Within SevenNet-0 (machine-learned potential), K3TaNb2O9 (P4/mmm) (remark: without LO-TO splitting) is found to have a highest-frequency Γ mode without LO–TO splitting of 779 cm⁻¹.